- CaCo3SnGe (calcium cobalt tin germanide) in P-6m2, no. 187: DFT-PBEsol lowest optical phonon at the zone centre (negative if imaginary) 32.93 cm⁻¹
- Ta5Cr in C2/m, +2% uniaxial strain along [001]: DFT-PBEsol lowest optical phonon at the zone centre (negative if imaginary) 100.4 cm⁻¹
- Gd3ScO (gadolinium scandium oxide) in Pm-3m, no. 221: DFT-HSE06 (remark: not the ground state) lowest optical phonon at the zone centre (negative if imaginary) 94.07 cm⁻¹
- In2BP3 in I-4m2, no. 119, (001)-plane biaxial strain: -1.5%: DFT-r2SCAN volume 20.0 Å³/atom
- Ca-Al-Nb-Ir compound CaAlNbIr2 in I-4m2, no. 119: DFT-PBEsol phonon-limited resistivity at 300 K 48.4 μΩ cm
- Ti2Pb in P63/mmc: DFT (LDA) (remark: doubtful: the average over energy may be far from the value at the Fermi level itself, and can even change the other way) density of states within about 0.2 eV of the Fermi level 0.771 states/eV per atom
- LiTlTiF6 (lithium thallium titanium fluoride) in P312, no. 149: DFT (LDA) theoretical smallest direct gap 3.510 eV
- CsCuI2 in P4/nmm: DFT-PBEsol theoretical band gap 0.16 eV
- 1T-tantalum(IV) selenide, uniaxially strained by +2% along [1-100]: r2SCAN+D3(BJ) lattice constant a 3.531 Å, lattice constant c 6.253 Å, density 8.435 g/cm³, mean distance to the nearest neighbour 2.592 Å, shortest distance from Ta to its first shell of neighbours 2.592 Å, longest distance from Ta to its first shell of neighbours 2.602 Å; vs expt.: unstrained TaSe2 (1T, P-3m1): a = 3.477, c = 6.272 Å, density = 8.569 g/cm³
- B1 burnt lime: DFT-r2SCAN lattice constant a 4.809 Å, density 3.349 g/cm³, mean distance to the nearest neighbour 2.405 Å, mean distance from O to its 6 nearest neighbours 2.405 Å; vs expt.: a = 4.81 Å (face-centred cubic), density = 3.3 g/cm³ (298 K)
- Sn4SSeTe2 in Pm: DFT-r2SCAN mean electron mass 0.23 m_e
- Mg-Rh-Ni compound Mg3Rh2Ni in Cmmm, no. 65: DFT (LDA) energy of formation -0.35 eV/atom
- Li5H4F in C2/m: HISS volume 8.0 Å³/atom
- W-Cu compound WCu4 in R-3m, no. 166: DFT-PBEsol lowest optical phonon at the zone centre (negative if imaginary) 63.87 cm⁻¹
- LaMo2Si2C in P4/mmm, no. 123, uniaxially strained by +2.4% along [110]: DFT-r2SCAN lattice constant a 4.267 Å, lattice constant c 5.460 Å, density 6.667 g/cm³, mean distance to the nearest neighbour 2.346 Å, shortest distance from La to its first shell of neighbours 2.730 Å, longest distance from La to its first shell of neighbours 2.730 Å
- CuHg2GaSe3S in Cm, no. 8: PET-OMat-S (machine-learned potential) elastic Debye temperature 198.1 K
- ordered Rb0.5Na0.5IO3 in Pm, no. 6: DFT-HSE06 theoretical smallest direct gap 4.133 eV
- AlSiAs in Cm: AFQMC cohesive energy 4.128 eV/atom
- GaNbO4 (gallium orthoniobate) in P2/c, no. 13: DFT (LDA) energy of formation -2.72 eV/atom
- Y2PbSnO6 in R-3: DFT-PBEsol volume 15.3 Å³/atom
- ordered ZnS0.25Se0.75 in P3m1, no. 156, under 1.5 GPa: DFT-PBEsol volume 21.1 Å³/atom
- AlSb3Nb4O16 in P1, no. 1: DFT-PBEsol (remark: doubtful: the cell isn't fully relaxed) static permittivity 32.1
- Sc-Zn-Al compound Sc3ZnAl2 in P4/mmm, no. 123, (110)-plane biaxial strain: -1.5%: DFT-r2SCAN volume 18.5 Å³/atom
- KLi2SbSeS3 in Cm: DFT-HSE06 (remark: doubtful: it includes the strain energy of another functional's geometry) energy of mixing from KLi2SbSe4 and KLi2SbS4 in the I-42m structure 2.735 meV/atom